We ran r2SCAN on InGaAl2N4 [P3m1] and found that its calculated energy gap is 1.52 eV.